DFT results

We ran PBEsol on Lu₆Bi₂O (Fm3̄m) and found that its density of states N(E) averaged over approximately EF ± 0.2 eV is 1.101 states/eV per atom.